DFT results

Al2BiLuO6 (space group R3), point defect Ge_Bi, 1 of 4 replaced by PET-OMat-S+D3(BJ) (machine-learned potential) -> substitutional energy 1.19 eV
In2LaO6Sc (space group R3) by GGA-PBEsol -> atomic volume 13.3 Å^3/atom
Cu4Zn (space group P-6m2) by rSCAN (remark: doubtful) -> electronic density of states near the Fermi level (within about 0.4 eV) 0.289 states/eV per atom
HfS2Se2Zr (space group P-3m1) by PBE+D3(BJ) -> unit-cell parameter a 3.668 Å, lattice constant c 11.82 Å
wurtzite SeZn(10-10) surface, 13.8-Å-thick slab by GGA-PBEsol -> EA 4.06 eV; vs measured: SeZn (F-43m): electron affinity = 3.9 eV
SnGeSe4 (space group P-3m1), In substituting for Sn, 1 in 4 by SevenNet-0 (machine-learned potential) (remark: doubtful: it includes the strain energy of another functional's geometry) -> substitutional energy 0.34 eV
rammelsbergite (NiAs2) (space group Pnnm), Co substituting for Ni, 1 in 8 by LAK -> electronic density of states near the Fermi level (within about 0.4 eV) 0.275 states/eV per atom
YCu (space group Pm-3m), (110) surface, 9.7 Å film by DFT-LDA -> WF 3.46 eV
Se2Sn3Te (space group Immm) by PET-OMAD-S (machine-learned potential) -> formation energy per atom -0.38 eV per atom
Ga4Pt (space group Ccce) by rev-vdW-DF2 (remark: doubtful: it includes the strain energy of another functional's geometry) -> formation energy per atom -0.27 eV per atom
GeSb2SeTe3 (space group R3m) by rev-vdW-DF2 -> atomic volume 29.9 Å^3/atom
sphalerite-type TeZn by r2SCAN meta-GGA -> compression modulus 50 GPa; vs measured: bulk modulus = 50.9 GPa
orthorhombic Ca2Ge by HSE06 hybrid DFT -> calculated smallest direct gap 0.754 eV
BaMg2Si3Zn2 (space group P-4m2) by GGA-PBE -> electronic density of states near the Fermi level (within about 0.4 eV) 0.159 states/eV per atom
Cl3CoNa (space group Cmcm), point defect Pb_Na, 1 of 6 replaced by GGA-PBEsol (remark: doubtful) -> unit-cell edge length b 12.00 Å
SSeZn2(11-20) surface (space group P3m1), 7.8-Å-thick slab by HSE06@PBE -> calculated band gap E_g 3.50 eV
S4SnZr (space group P2/m), isolated sheet, number of layers: 1 by TPSS -> calculated smallest direct gap 1.024 eV
Al9Ba3Sr2 (space group R3m) by GGA-PBE -> atomic volume 27.1 Å^3/atom
AlInN2 (space group I-42d), point defect v_N×, 32-atom supercell by GGA-PBEsol -> max. displacement of host atoms 0.195 Å
Ga3Te2Se, Bi substituting for Te (site 4 of 4) in a sheet, 1 in 12 by PBEsol+D3 -> calculated largest eigenvalue gap in the neighborhood of the Fermi level 1.284 eV, calculated occupied-unoccupied gap 0.000 eV
rhombohedral BiI3 (space group R-3), isolated sheet, 2 monolayers by PBE+D3(BJ) -> electron effective mass m* 0.35 m₀
Al2Ba3Si2(010) surface (space group Immm), 12.8-Å-thick slab by vdW-DF-cx (remark: doubtful: it includes the strain energy of another functional's geometry) -> surface energy σ 1.05 J/m²
Na3VO4 (space group I-42m), Ti substituting for V, 1 in 4 by PBE+U -> net magnetic moment of the simulation cell (spin only) 1.001 μ_B, largest local spin magnetic moment μ_spin 0.194 μ_B
inverse spinel MgGa2O4 (space group Imma) by HSE06@PBE -> calculated largest eigenvalue gap in the neighborhood of the Fermi level 4.411 eV, calculated occupied-unoccupied gap 4.411 eV